Computed values

HF<sub>2</sub>⁻ attack on an In(OH)<sub>2</sub>(H<sub>2</sub>O)-NHIn(OH)<sub>2</sub>(H<sub>2</sub>O) cluster representing InN with In–N bond rupture in aqueous medium, 3 additional explicit H₂O, etchant at 1 mol L⁻¹, path starting with binding of the new group at the metal center by LC-ωPBE-D3(BJ)/SMD//B3LYP-D4 (remark: this method missed its lab check; the change with temperature is unreliable; the metal has fewer neighbors than in many solids, so may react far more easily than its film; the metal may hold too few waters; ωB97M-V's barriers on metals are below measured ones; forms with a further bridge, which can be much lower, were left out) => lg(k/s⁻¹) per bond from Eyring theory at 80 °C and c(etchant) = 1 mol/L 3.7
rhombohedral LaAlO<sub>3</sub>, aluminum-site copper (Cu<sub>Al</sub>), M<sub>tot</sub> = 2 μ_B at q = 0, M<sub>tot</sub> = 1 μ_B at q = -1 by HISS (remark: such values missed their lab check) => E<sub>rel</sub> (q = 0, from the q = -1 geometry) 1.12 eV, S<sub>HR</sub> in charge state 0, from the geometry of charge state -1 24, effective harmonic phonon energy of the q = 0 potential energy curve in the 0/-1 configuration coordinate diagram 40 meV, E<sub>rel</sub> (q = -1, from the q = 0 geometry) 1.20 eV, S<sub>HR</sub> in charge state -1, from the geometry of charge state 0 25, effective harmonic phonon energy of the q = -1 potential energy curve in the 0/-1 configuration coordinate diagram 41 meV
amorphous In-Ga-O with In:Ga = 1:1, O atom (bonded to 2 In and 2 Ga at 1.93 to 2.20 Å), undefected host, quenched structure no. 6 by LAK on r2SCAN geometries (remark: such values missed their lab check; a learned potential made the glass) => ¹⁷O quadrupolar coupling constant C_Q -2.31 MHz
tetragonal HfSiO<sub>4</sub> (space group I4<sub>1</sub>/amd), silicon-site phosphorus next to silicon on the hafnium site (P<sub>Si</sub>–Si<sub>Hf</sub>), charge-state-specific ground-state geometry by r2SCAN (remark: not checked against measurements) => lowest principal value of the elastic dipole tensor for q = +1, E<sub>F</sub> = E<sub>VBM</sub> (positive = expansive) -24.3 eV, intermediate principal value of the force dipole tensor (elastic dipole, positive for dilation of the crystal) in the +1 charge state, E<sub>F</sub> at the valence band top -20.2 eV, highest elastic dipole principal value for the defect with charge +1, Fermi level at the top of the valence band (expansion positive) -5.0 eV
corundum-type Ga<sub>2</sub>O<sub>3</sub>, interstitial nickel (Ni<sub>i</sub>), q = +2, S = 2/2, n<sub>def</sub> = 1×10²⁰ cm⁻³, without phonon–carrier scattering, orientational average by PBEsol (partly with r2SCAN force constants) + T-matrix and Boltzmann transport (remark: the same calculation in r2SCAN missed its lab check on dopants that give free carriers; the defect's scattering is probably a little low; leaves out scattering by the defect's spin or reorientation) => lattice thermal conductivity reduction at 300 K 19 %, defect-induced thermal resistivity at 300 K 15 m K/kW
SiO<sub>2</sub>, Si primary knock-on atom (PKA), α-quartz type, PKA coordinated by 4 O, 180-atom supercell, 0 K, recoil direction [0.27 -1 0.73 -0.64], 49° from the direction to a bonded neighbor, impact parameter 1.2 Å with the O atom 3.3 Å ahead, PKA energy 35.7 eV, single trajectory by r2SCAN molecular dynamics => PKA displacement at t = 414.07 fs 1.48 angstrom
single ZrOI2 sheet adopting the NbOI2 crystal structure, relaxed from a polar start by LDA (remark: not checked against measurements; it has no polar well) => energy of the valence band top measured from the vacuum level above -5.797 eV, CBM vs. vacuum (top surface) -4.980 eV
reactant complex of the gas-phase reaction MoCp2 + Si(OH)(CH3)(OSiH3)2 → MoH(OSi(CH3)(OSiH3)2)Cp2, triplet; second reactant: a molecular model of a silanol beside a methyl; surface modeled: a low-k organosilicate by r2SCAN-D4//ωB97X-D3(BJ) (remark: not checked against measurements) => ΔH(298 K) relative to separated reactants -41.9 kJ mol⁻¹
interstitial hydrogen in low-density amorphous InGaZnO<sub>4</sub> (4.75 g/cm³), sample mean, E<sub>F</sub> at the conduction-band edge, referenced to ½H<sub>2</sub> by HSE06 (remark: a learned potential made the glass; the activation energy is too high, to judge by measurements) => E<sub>f</sub> + E<sub>m</sub> (lowest formation energy, long-range migration barrier), q = +1 0.49 eV
Mo (space group Im-3m), K migration by the vacancy mechanism, on Mo's site, paired with a vacancy of Mo by r2SCAN => Bader charge on K at the saddle point 0.42 e, K magnetic moment at the saddle point 0 μB, relaxation volume ΔV<sub>rel</sub> at the transition state 1.4 Å³, shortest K–Mo separation in the transition-state geometry 2.75 angstrom
Pd substituting for Mo in free-standing monolayer 2H-MoTe<sub>2</sub> by rev-vdW-DF2 (remark: such values missed their lab check) => (-/2-) defect level above the top of the valence band 1.37 eV, (-/2-) defect level below the bottom of the conduction band -0.26 eV
monoclinic ZrO<sub>2</sub>, zirconium-site palladium (Pd<sub>Zr</sub>), M<sub>tot</sub> = 0 μ_B at q = -2, M<sub>tot</sub> = 1 μ_B at q = -3 by HSE06 (remark: such values missed their lab check) => E<sub>rel</sub> (q = -2, from the q = -3 geometry) 1.32 eV, S<sub>HR</sub> in charge state -2, from the geometry of charge state -3 24, effective harmonic phonon energy of the q = -2 potential energy curve in the -2/-3 configuration coordinate diagram 51 meV, E<sub>rel</sub> (q = -3, from the q = -2 geometry) 1.25 eV, S<sub>HR</sub> in charge state -3, from the geometry of charge state -2 25, effective harmonic phonon energy of the q = -3 potential energy curve in the -2/-3 configuration coordinate diagram 45 meV
corundum (Al<sub>2</sub>O<sub>3</sub>), aluminum-site zinc next to interstitial copper (Zn<sub>Al</sub>–Cu<sub>i</sub>), charge-state-specific ground-state geometry by DD-r2SCAN (remark: not checked against measurements) => defect relaxation volume for q = 0 15.3 Å³, rate of change of formation energy with (001) in-plane biaxial tensile strain at charge 0 -377 meV/%, formation energy change per unit tensile strain under [100] uniaxial stress, defect charge 0 -133 meV/%
hydrolytic scission of the Si–N linkage of Si(OSiH<sub>3</sub>)(NH<sub>2</sub>)<sub>2</sub>-NHSiH<sub>3</sub>, a molecular model of silicon oxynitride, facilitated by NH<sub>3</sub> in aqueous medium, 1 M etchant, 3 more waters treated explicitly, associative channel by r2SCAN-D4/SMD//B3LYP-D4 (remark: this method missed its lab check; probably overstates the barrier, as another protonated group would leave first; ωB97M-V's Si-N barriers are far below those from measured etch rates) => ΔG‡ at 25 °C (maximum rise in G from the reactants or any prior minimum) 46.0 kJ mol⁻¹, lg(k/s⁻¹) per bond from Eyring theory at 25 °C and c(etchant) = 1 mol/L 4.7
4H-SiC, silicon-site silver (Ag<sub>Si</sub>), 4H polytype, charge -1, spin 1, on the hexagonal site of Si, about C3v symmetry, nucleus: C with 3 Si at 1.83 to 1.84 Å and 1 Ag at 2.14 Å, with the most spin, mean of 3 alike by HSE06 => isotropic ¹³C hyperfine coupling constant 23.1 MHz, ¹³C anisotropic hyperfine parameter b (A∥ = a + 2b) 17.3 MHz, net spin within the atom's Voronoi cell 0.379 electrons, spin-up minus spin-down s occupation in the atom's PAW sphere 0.013 electrons, l = 1 component of the spin population in the atom's PAW sphere 0.205 electrons
the reaction RhH(PF3)4* → RhH(PF3)3* + PF3* on Rh(111) precovered with 5.7 CO per nm², 1.57 nm² cell by r2SCAN+rVV10//rev-vdW-DF2 (remark: the same calculation in rev-vdW-DF2 missed its lab check on clean surfaces' barriers; the slab's lower magnetic state isn't used) => E<sub>a</sub> from the adsorbed reactant 0.09 eV
GaS(1L)/Ga<sub>2</sub>Te<sub>3</sub>(1L) stack (polar Ga<sub>2</sub>Te<sub>3</sub>, α-In<sub>2</sub>Se<sub>3</sub> prototype), cells: 2×2 on √3×√3, twist: 30°, polar layer: strained to match, dipole away from GaS, sixfold side at the interface by r2SCAN+rVV10 (remark: not checked against measurements) => valence band maximum relative to the vacuum above (at 0.47 of the way from Γ to K in the supercell's folded zone) -5.420 eV, layer 1 character of the valence-band maximum (bottom layer = 1) 100 %, layer 2 character of the valence-band maximum (bottom layer = 1) 0.00 %, E<sub>CBM</sub> relative to the upper vacuum level, at M in the supercell's folded zone -4.966 eV, layer-resolved CBM weight (layer 1, numbered bottom to top) 99 %, layer-resolved CBM weight (layer 2, numbered bottom to top) 1 %
AlN(10-10) with OH and H coadsorbed one per site on all first-layer Al and N atoms respectively, band of the symmetric Mo-O stretch of O bonded to Mo (one mode per cell) at the reacting site after the step O-H* + MoO2Cl2 → O-MoO2Cl* + HCl, cell area 0.9 nm² by PBEsol (remark: not checked against measurements; the product may have lower forms) => infrared intensity per cell for polarization perpendicular to the surface 0.8 km/mol
cubic MgAl<sub>2</sub>O<sub>4</sub> (magnesium aluminum oxide) (space group Fd-3m), spinel structure, shear on (111) along [-1-12], other stresses relaxed by r2SCAN => shear stress (true) at 1.4% applied shear strain 1.13 GPa, shear stress (true) at 3.5% applied shear strain 2.91 GPa, shear stress (true) at 7% applied shear strain 6.06 GPa, shear stress (true) at 10.5% applied shear strain 9.36 GPa, shear stress (true) at 14% applied shear strain 12.6 GPa, shear stress (true) at 17.5% applied shear strain 15.6 GPa
orthorhombic Hf<sub>0.5</sub>Zr<sub>0.5</sub>O<sub>2</sub> sandwiched between W(001) electrodes, W atom (bonded to 1 N at 1.90 Å and 9 W at 2.66 to 3.40 Å; bonded to the added N; in the electrode's outer plane that the polarization points away from) at N on O's site (1.8 Å into the orthorhombic Hf0.5Zr0.5O2 from the electrode's outer plane that the polarization points away from) in a stack by r2SCAN ΔSCF (remark: atoms' shifts narrowly missed their lab check; one small model of the interface) => W 4f7/2 BE (vs. E<sub>F</sub>, calibrated to one measured line) 30.97 eV, W 4f binding energy shift with respect to the average peak position within the electrode without the defect 0.00 eV
cubic ZrN (zirconium nitride) (space group Fm-3m), tungsten atoms randomly occupying zirconium lattice sites, concentration 6% on the zirconium sublattice, 2.9 per 100 sites overall by PBEsol => density 7.86 g/cm³, volume change relative to the perfect crystal with the same number of lattice sites (uncertainty at least 0.5 percentage points) -1.1 %
hydroxylated monoclinic HfO2(001), with 7.6 bridging OH per nm², after adding 7.6 HF per nm², one impact of a neutral 25 eV Ar atom, incident along the normal, aimed at a point 0.1 Å from the highest Hf atom, on a line that passes 0.70 Å from F at the top and 1.99 Å from H at the top, slab at 0 K, at the moment of the greatest force on the projectile by HSE06 on r2SCAN geometries (remark: not checked against measurements; one trajectory, not a mean) => E<sub>pot</sub> − E<sub>pot</sub>(slab at rest, projectile at ∞) 7.51 eV
cubic W (space group Pm-3n), bound vacancy–chlorine pair, minimum-energy V_W site, Cl neighbors: 8 W by r2SCAN => smallest ħω of the three localized Cl modes in a rigid host lattice 22 meV, second-lowest of the three local vibrational mode energies of Cl (host atoms fixed) 32 meV, highest vibrational mode energy ħω of Cl (host atoms fixed) 34 meV
amorphous-phase GaF<sub>3</sub>, ligand transfer F* + Sn(acac)2 → acac* + SnF(acac), which hands acac to a top Ga atom (originally bonded to 5 F), 1.39 nm² surface cell by r2SCAN+rVV10 (remark: one site of one small amorphous model) => ΔE<sub>ZPE</sub> for the barrier measured from the adsorbed state -0.01 eV, ZPE correction to E<sub>TS</sub> (referenced to separated reactants) -0.01 eV, zero-point correction to the adsorption energy before reaction 0 eV, ZPE correction to the reaction energy (separated reactants → separated products) 0.00 eV